Computed values

compound, symmetry, theory, remark, formation energy [eV per atom]
NaBaLaBr6, P3, GAM, doubtful: it includes the strain energy of another functional's geometry, -1.94
orthorhombic TiTaGaAl, Pmmm, MACE-MPA-0 (machine-learned potential), -, -0.32